Simulation summary

La$_8$CoIr$_2$ (C2/m) by r2SCAN => 5d orbital population per La atom (occupied states) 2.2, band center ε_5d − E$_F$ of occupied La states -1.59 eV, 4f orbital population per La atom (occupied states) 0.2, band center ε_4f − E$_F$ of occupied La states -1.70 eV, 3d orbital population per Co atom (occupied states) 7.9, band center ε_3d − E$_F$ of occupied Co states -1.77 eV
TiMoSn (I4/mmm) by r2SCAN => 5p orbital population per Sn atom (occupied states) 2.8, band center ε_5p − E$_F$ of occupied Sn states -3.15 eV
AuZnIn (F-43m) by r2SCAN => 5d orbital population per Au atom (occupied states) 9.6, band center ε_5d − E$_F$ of occupied Au states -5.26 eV, 3d orbital population per Zn atom (occupied states) 10, band center ε_3d − E$_F$ of occupied Zn states -7.46 eV, 5s orbital population per In atom (occupied states) 1.5, band center ε_5s − E$_F$ of occupied In states -5.54 eV
LaIn$_2$Ge$_2$ (P-3m1) by r2SCAN => 5p orbital population per In atom (occupied states) 1.7, band center ε_5p − E$_F$ of occupied In states -4.27 eV, 4s orbital population per Ge atom (occupied states) 1.3, band center ε_4s − E$_F$ of occupied Ge states -8.70 eV, 4p orbital population per Ge atom (occupied states) 2.9, band center ε_4p − E$_F$ of occupied Ge states -2.97 eV
Ca8Ag2In (Cm) by r2SCAN => 4d orbital population per Ag atom (occupied states) 9.9, band center ε_4d − E$_F$ of occupied Ag states -4.84 eV, 5s orbital population per In atom (occupied states) 1.7, band center ε_5s − E$_F$ of occupied In states -5.28 eV, 5p orbital population per In atom (occupied states) 3.9, band center ε_5p − E$_F$ of occupied In states -1.22 eV
Ba$_5$PdAg$_2$O (Cmc2$_1$) by r2SCAN => 2p orbital population per O atom (occupied states) 5.3, band center ε_2p − E$_F$ of occupied O states -3.67 eV
BaGa$_2$Al$_2$ (I4/mmm) by r2SCAN => 5p orbital population per Ba atom (occupied states) 5.9, band center ε_5p − E$_F$ of occupied Ba states -13.73 eV, 4s orbital population per Ga atom (occupied states) 1.1, band center ε_4s − E$_F$ of occupied Ga states -6.83 eV, 4p orbital population per Ga atom (occupied states) 2.6, band center ε_4p − E$_F$ of occupied Ga states -2.99 eV
C22H22CoN8O6S2 (P-1) by r2SCAN+rVV10 => 3d orbital population per Co atom (occupied states) 7.2, occupied Co 3d band centre relative to the VBM -1.76 eV, 2p orbital population per C atom (occupied states) 2.7, occupied C 2p band centre relative to the VBM -5.82 eV, 2p orbital population per O atom (occupied states) 4.8, occupied O 2p band centre relative to the VBM -4.56 eV
Bi$_2$SbS$_4$Br (C2/m) by r2SCAN+rVV10 => 3p orbital population per S atom (occupied states) 4.6, occupied S 3p band centre relative to the VBM -3.10 eV, 4p orbital population per Br atom (occupied states) 5.5, occupied Br 4p band centre relative to the VBM -2.47 eV
K4PdP2S8 (P-1) by r2SCAN+rVV10 => 3p orbital population per K atom (occupied states) 6.0, occupied K 3p band centre relative to the VBM -12.99 eV, 4d orbital population per Pd atom (occupied states) 8.9, occupied Pd 4d band centre relative to the VBM -2.14 eV, 3p orbital population per P atom (occupied states) 2.8, 3p orbital population per S atom (occupied states) 4.7
ordered Rb$_{0.5}$K$_{0.5}$ClF (I4mm) by r2SCAN => 2p orbital population per F atom (occupied states) 5.8, occupied F 2p band centre relative to the VBM -1.08 eV
Zr$_6$IrSn$_2$ (P-62m) by r2SCAN => 4d orbital population per Zr atom (occupied states) 3.1, band center ε_4d − E$_F$ of occupied Zr states -1.63 eV, 5d orbital population per Ir atom (occupied states) 7.8, band center ε_5d − E$_F$ of occupied Ir states -3.38 eV, 5s orbital population per Sn atom (occupied states) 1.3, band center ε_5s − E$_F$ of occupied Sn states -7.84 eV
La2CuHfS5 (Cmc21) by r2SCAN => 3p orbital population per S atom (occupied states) 4.6, band center ε_3p − E$_F$ of occupied S states -4.74 eV
Ag$_3$Au$_3$Sn$_2$ (C2/m) by r2SCAN => 5p orbital population per Sn atom (occupied states) 2.8, band center ε_5p − E$_F$ of occupied Sn states -3.95 eV
Ni$_2$Rh$_3$Pt (C2/m) by r2SCAN => 3d orbital population per Ni atom (occupied states) 8.7, band center ε_3d − E$_F$ of occupied Ni states -2.16 eV, 4d orbital population per Rh atom (occupied states) 8.2, band center ε_4d − E$_F$ of occupied Rh states -2.99 eV, 5d orbital population per Pt atom (occupied states) 8.9, band center ε_5d − E$_F$ of occupied Pt states -3.85 eV
Ba$_3$Fe$_2$HfO$_9$ (P-3m1) by r2SCAN+U => 2p orbital population per O atom (occupied states) 5.1, band center ε_2p − E$_F$ of occupied O states -2.02 eV